r2SCAN+rVV10 predicts that LiScNiGe (space group F-43m) has a density of 5.65 g/cm³, an energy above competing phases of 3 meV/atom and a cohesive energy of 4.36 eV/atom.

DFT (r2SCAN) predicts that Ba4Zr4Al14Te (space group P4/mmm) has a shear modulus of 25 GPa and a Young's modulus of 65 GPa.

DFT (r2SCAN) predicts that double perovskite Ba2MgMoO6 has a net magnetic moment of 0.00 μB/atom.

DFT (r2SCAN) gives Ag3MgAlSiO6 (space group P-6c2) a net magnetic moment of 0.00 μB/atom.

DFT (r2SCAN) predicts that Ti16Ru15Sb (space group R3m) has a density of 8.50 g/cm³, an energy above competing phases of 69 meV/atom, a cohesive energy of 6.13 eV/atom and a states at Fermi level of 0.19 per eV per atom.

DFT (r2SCAN) gives a (100) slab of BaSrGe (space group Pnma) an adsorption energy of whole NH3 in r2SCAN of -0.68 eV.

DFT (r2SCAN) gives a (100) slab of RhBi3 (space group Im-3) an adsorption energy of H by r2SCAN of -0.11 eV, an adsorption energy of CH3 by r2SCAN of 0.93 eV and an adsorption energy of H less that of CH3 by r2SCAN of -1.04 eV.

DFT (r2SCAN) predicts that NdRh6Sb4 (space group P-6m2) has a shear modulus of 52 GPa and a Young's modulus of 142 GPa.